compound  case  functional  remark  result
otherwise clean Si(001)-(2×1) surface  band of the bend of GeH bonded to three Si (2 modes per cell) at the reacting site before the step Cl* + H* → HCl(g) (at neighbouring atoms of two dimers in one row (Ge-Cl and Ge-H)), in-plane cell area of 2.4 nm²  r²SCAN+rVV10  not checked against measurements; this method's intensities are noisy on Si and Ge, and weak ones by twofold or more  out-of-plane IR intensity per cell 0.0 km/mol
amorphous SiO2 with 4.1 OH per nm²  band of the wag of CH2 bonded to C and Si (one mode per cell) at the reacting site after the step O-H* + Si(nPr)Cl3 → O-Si(nPr)Cl2* + HCl, 1.5 nm² cell  PBEsol  not checked against measurements; one small patch, and a learned potential made the glass; the product may have lower forms; rough, from few k-points  integrated IR absorption intensity per cell, summed over both in-plane polarisations 22 km/mol